Computed values

PBEsol run on tetragonal ordered Mg0.8Zn0.2O (I4/m, tetragonal) finished: modulus of rigidity (Hill average) = 113.2 GPa, VRH-averaged elastic modulus E = 276.7 GPa, elastic stiffness constant C11 = 300.2 GPa, elastic stiffness constant C12 = 92.93 GPa, elastic stiffness constant C13 = 104.6 GPa
SevenNet-l3i5 (machine-learned potential) run on Mg3Zn3SnO8 (C2/m) finished: modulus of rigidity (Hill average) = 59.50 GPa, VRH-averaged elastic modulus E = 154.9 GPa, VRH Poisson's ratio = 0.301, speed of sound (longitudinal, polycrystalline) = 6.346 km/s, transverse sound velocity vt of the polycrystalline aggregate = 3.383 km/s, Debye characteristic temperature from elastic data = 506.2 K
PET-MAD-S 1.6 (machine-learned potential) run on Ag2CdSnS3Se (Cm) finished: modulus of rigidity (Hill average) = 12.86 GPa, VRH-averaged elastic modulus E = 35.61 GPa, VRH Poisson's ratio = 0.384, speed of sound (longitudinal, polycrystalline) = 3.659 km/s, transverse sound velocity vt of the polycrystalline aggregate = 1.589 km/s, Debye characteristic temperature from elastic data = 181.9 K
PET-OMat-S (machine-learned potential) run on SrSn2Ge2 (P-3m1) finished: modulus of rigidity (Hill average) = 17.99 GPa, VRH-averaged elastic modulus E = 47.00 GPa, elastic stiffness constant C11 = 66.01 GPa, elastic stiffness constant C12 = 46.52 GPa, elastic stiffness constant C13 = 19.89 GPa, elastic stiffness constant C33 = 64.37 GPa
SevenNet-l3i5 (machine-learned potential) run on rhombohedral F3O4SbSn3 (R3, rhombohedral) finished: modulus of rigidity (Hill average) = 9.53 GPa, VRH-averaged elastic modulus E = 22.49 GPa, elastic stiffness constant C11 = 16.07 GPa, elastic stiffness constant C12 = 1.27 GPa, elastic stiffness constant C13 = 3.94 GPa, elastic stiffness constant C33 = 84.54 GPa
SevenNet-0 (machine-learned potential) run on tetragonal AgCu2GaO4 (I-42m, tetragonal) finished: modulus of rigidity (Hill average) = 19.88 GPa, VRH-averaged elastic modulus E = 55.74 GPa, elastic stiffness constant C11 = 186.5 GPa, elastic stiffness constant C12 = 142.5 GPa, elastic stiffness constant C13 = 101.0 GPa, elastic stiffness constant C33 = 76.89 GPa
SevenNet-l3i5 (machine-learned potential) run on hexagonal CrIr5 (P-62m, hexagonal) finished: modulus of rigidity (Hill average) = 102.7 GPa, VRH-averaged elastic modulus E = 278.8 GPa, elastic stiffness constant C11 = 476.4 GPa, elastic stiffness constant C12 = 277.4 GPa, elastic stiffness constant C13 = 236.3 GPa, elastic stiffness constant C33 = 496.8 GPa
MACE-MPA-0 (machine-learned potential) run on Mg3ZnSe4 (P-43m) finished: modulus of rigidity (Hill average) = 19.46 GPa, VRH-averaged elastic modulus E = 51.56 GPa, elastic stiffness constant C11 = 64.22 GPa, elastic stiffness constant C12 = 41.47 GPa, elastic stiffness constant C44 = 27.89 GPa, VRH Poisson's ratio = 0.325
MACE-MPA-0+D3(BJ) (machine-learned potential) run on MgCdZn2Se3S (Cm) finished: modulus of rigidity (Hill average) = 19.63 GPa, VRH-averaged elastic modulus E = 52.87 GPa, highest Γ-point phonon frequency of the simulation cell = 329.9 1/cm, MgCdZn2Se4–MgCdZn2S4 mixing energy (I-42m endmembers as reference) = 5.024 meV/atom, VRH Poisson's ratio = 0.346, speed of sound (longitudinal, polycrystalline) = 4.253 km/s
PET-OMat-S (machine-learned potential) run on orthorhombic CuPdZn2 (Pmmn, orthorhombic) finished: modulus of rigidity (Hill average) = 31.30 GPa, VRH-averaged elastic modulus E = 86.56 GPa, VRH Poisson's ratio = 0.383, speed of sound (longitudinal, polycrystalline) = 4.269 km/s, transverse sound velocity vt of the polycrystalline aggregate = 1.861 km/s, Debye characteristic temperature from elastic data = 260.8 K
SevenNet-0 (machine-learned potential) run on Fe2Ni2In (R-3m) finished: modulus of rigidity (Hill average) = 20.55 GPa, VRH-averaged elastic modulus E = 58.77 GPa, elastic stiffness constant C11 = 212.0 GPa, elastic stiffness constant C12 = 134.8 GPa, elastic stiffness constant C13 = 117.5 GPa, elastic stiffness constant C33 = 143.0 GPa
GFN1-xTB (tight binding) run on orthorhombic ordered In0.2Ga0.8P0.6As0.4 (Imm2, orthorhombic) finished: modulus of rigidity (Hill average) = 34.52 GPa, VRH-averaged elastic modulus E = 88.35 GPa, VRH Poisson's ratio = 0.280, Vickers hardness predicted by an empirical model = 5.212 GPa, speed of sound (longitudinal, polycrystalline) = 4.993 km/s, transverse sound velocity vt of the polycrystalline aggregate = 2.761 km/s
vdW-DF2 run on trigonal Al2NP (P3m1, trigonal) finished: modulus of rigidity (Hill average) = 60.24 GPa, VRH-averaged elastic modulus E = 148.8 GPa, elastic stiffness constant C11 = 168.0 GPa, elastic stiffness constant C12 = 57.51 GPa, elastic stiffness constant C13 = 40.62 GPa, elastic stiffness constant C33 = 234.1 GPa
PET-OMat-S (machine-learned potential) run on CoRhF6 (R-3) finished: modulus of rigidity (Hill average) = 27.73 GPa, VRH-averaged elastic modulus E = 64.12 GPa, elastic stiffness constant C11 = 58.55 GPa, elastic stiffness constant C12 = -1.45 GPa, elastic stiffness constant C13 = 26.77 GPa, elastic stiffness constant C33 = 81.70 GPa
PET-OMat-S (machine-learned potential) run on InGa3BSb5 (R3m) finished: modulus of rigidity (Hill average) = 24.67 GPa, VRH-averaged elastic modulus E = 63.05 GPa, elastic stiffness constant C11 = 79.88 GPa, elastic stiffness constant C12 = 30.06 GPa, elastic stiffness constant C13 = 26.80 GPa, elastic stiffness constant C33 = 100.0 GPa
MACE-MPA-0 (machine-learned potential) run on tetragonal GaPt4Si (P4/mmm, tetragonal) finished: modulus of rigidity (Hill average) = 37.02 GPa, VRH-averaged elastic modulus E = 103.7 GPa, elastic stiffness constant C11 = 233.7 GPa, elastic stiffness constant C12 = 152.0 GPa, elastic stiffness constant C13 = 156.4 GPa, elastic stiffness constant C33 = 186.4 GPa
PBEsol run on Cd4SSe2Te (Amm2) finished: modulus of rigidity (Hill average) = 15.29 GPa, VRH-averaged elastic modulus E = 41.63 GPa, VRH Poisson's ratio = 0.361, speed of sound (longitudinal, polycrystalline) = 3.562 km/s, transverse sound velocity vt of the polycrystalline aggregate = 1.659 km/s, Debye characteristic temperature from elastic data = 181.7 K
SevenNet-0 (machine-learned potential) run on HfVN2 (I41/amd) (remark: not the ground state) finished: modulus of rigidity (Hill average) = 56.02 GPa, VRH-averaged elastic modulus E = 157.5 GPa, elastic stiffness constant C11 = 393.0 GPa, elastic stiffness constant C12 = 205.8 GPa, elastic stiffness constant C13 = 220.4 GPa, elastic stiffness constant C33 = 421.9 GPa
Stillinger-Weber (force field) run on orthorhombic ordered Cd0.6Zn0.4Se0.4S0.4Te0.2 (Imm2, orthorhombic) finished: modulus of rigidity (Hill average) = 31.87 GPa, VRH-averaged elastic modulus E = 81.75 GPa, highest Γ-point phonon frequency of the simulation cell = 407.1 1/cm, Cd3Zn2Se4Te–Cd3Zn2S4Te mixing energy (Imm2 endmembers as reference) = 6.369 meV/atom, VRH Poisson's ratio = 0.282, speed of sound (longitudinal, polycrystalline) = 4.448 km/s
PET-MAD-S 1.6+D3(BJ) (machine-learned potential) run on cubic BaHgKSb (F-43m, cubic) finished: modulus of rigidity (Hill average) = 12.42 GPa, VRH-averaged elastic modulus E = 31.72 GPa, elastic stiffness constant C11 = 36.56 GPa, elastic stiffness constant C12 = 17.32 GPa, elastic stiffness constant C44 = 14.73 GPa, VRH Poisson's ratio = 0.277
SevenNet-0 (machine-learned potential) run on hexagonal C2Ti3V (P63/mmc, hexagonal) finished: modulus of rigidity (Hill average) = 54.07 GPa, VRH-averaged elastic modulus E = 142.9 GPa, elastic stiffness constant C11 = 298.6 GPa, elastic stiffness constant C12 = 107.7 GPa, elastic stiffness constant C13 = 71.36 GPa, elastic stiffness constant C33 = 167.4 GPa
PET-OMAD-S (machine-learned potential) run on orthorhombic AgGeRhS4 (Imma, orthorhombic) finished: modulus of rigidity (Hill average) = 36.90 GPa, VRH-averaged elastic modulus E = 97.72 GPa, VRH Poisson's ratio = 0.324, speed of sound (longitudinal, polycrystalline) = 5.165 km/s, transverse sound velocity vt of the polycrystalline aggregate = 2.635 km/s, Debye characteristic temperature from elastic data = 333.1 K
PET-MAD-S 1.6 (machine-learned potential) run on cubic BiO6Ra2Sc (Fm-3m, cubic) finished: modulus of rigidity (Hill average) = 81.58 GPa, VRH-averaged elastic modulus E = 200.2 GPa, VRH Poisson's ratio = 0.227, speed of sound (longitudinal, polycrystalline) = 5.162 km/s, transverse sound velocity vt of the polycrystalline aggregate = 3.069 km/s, Debye characteristic temperature from elastic data = 406.9 K
SevenNet-0 (machine-learned potential) run on Gd5YAg4Al2 (I4/mmm) finished: modulus of rigidity (Hill average) = 15.57 GPa, VRH-averaged elastic modulus E = 43.02 GPa, highest Γ-point phonon frequency of the simulation cell = 206.5 1/cm, Y3Ag2Al–Gd3Ag2Al mixing energy (P4/mmm endmembers as reference) = 0.006 meV/atom, VRH Poisson's ratio = 0.381, speed of sound (longitudinal, polycrystalline) = 3.267 km/s
PET-OMat-S+D3(BJ) (machine-learned potential) run on trigonal ordered BeZnS1.75Se0.25 (P3m1, trigonal) finished: modulus of rigidity (Hill average) = 43.83 GPa, VRH-averaged elastic modulus E = 111.9 GPa, elastic stiffness constant C11 = 140.5 GPa, elastic stiffness constant C12 = 56.34 GPa, elastic stiffness constant C13 = 43.93 GPa, elastic stiffness constant C33 = 185.1 GPa
PBEsol run on IrBiS (P213) finished: modulus of rigidity (Hill average) = 78.80 GPa, VRH-averaged elastic modulus E = 200.4 GPa, elastic stiffness constant C11 = 278.4 GPa, elastic stiffness constant C12 = 80.41 GPa, elastic stiffness constant C44 = 67.61 GPa
SevenNet-l3i5 (machine-learned potential) run on hexagonal GaO2Pd (P63/mmc, hexagonal) finished: modulus of rigidity (Hill average) = 54.82 GPa, VRH-averaged elastic modulus E = 147.3 GPa, elastic stiffness constant C11 = 211.6 GPa, elastic stiffness constant C12 = 93.39 GPa, elastic stiffness constant C13 = 112.3 GPa, elastic stiffness constant C33 = 438.4 GPa
SevenNet-l3i5 (machine-learned potential) run on tetragonal Sb3SiTi2 (P-4m2, tetragonal) finished: modulus of rigidity (Hill average) = 40.36 GPa, VRH-averaged elastic modulus E = 105.3 GPa, elastic stiffness constant C11 = 127.4 GPa, elastic stiffness constant C12 = 91.01 GPa, elastic stiffness constant C13 = 51.24 GPa, elastic stiffness constant C33 = 167.1 GPa
PBEsol run on rhombohedral As2In7P2Sb3 (R3m, rhombohedral) finished: modulus of rigidity (Hill average) = 22.98 GPa, VRH-averaged elastic modulus E = 59.91 GPa, elastic stiffness constant C11 = 84.64 GPa, elastic stiffness constant C12 = 36.76 GPa, elastic stiffness constant C13 = 29.95 GPa, elastic stiffness constant C33 = 95.25 GPa
PET-MAD-S 1.6 (machine-learned potential) run on orthorhombic Al2Ga2NbZr (Imm2, orthorhombic) finished: modulus of rigidity (Hill average) = 87.58 GPa, VRH-averaged elastic modulus E = 214.3 GPa, highest Γ-point phonon frequency of the simulation cell = 494.0 1/cm, ZrNbAl4–ZrNbGa4 mixing energy (F-43m endmembers as reference) = -23.98 meV/atom, VRH Poisson's ratio = 0.223, speed of sound (longitudinal, polycrystalline) = 6.164 km/s
SevenNet-0 (machine-learned potential) run on tetragonal BaCdSr2 (P4mm, tetragonal) finished: modulus of rigidity (Hill average) = 6.07 GPa, VRH-averaged elastic modulus E = 15.99 GPa, elastic stiffness constant C11 = 26.87 GPa, elastic stiffness constant C12 = 8.12 GPa, elastic stiffness constant C13 = 11.31 GPa, elastic stiffness constant C33 = 17.41 GPa
PET-MAD-S 1.6 (machine-learned potential) run on orthorhombic BGaInSb3 (Imm2, orthorhombic) finished: modulus of rigidity (Hill average) = 30.92 GPa, VRH-averaged elastic modulus E = 78.74 GPa, VRH Poisson's ratio = 0.273, Vickers hardness predicted by an empirical model = 4.669 GPa, speed of sound (longitudinal, polycrystalline) = 4.128 km/s, transverse sound velocity vt of the polycrystalline aggregate = 2.305 km/s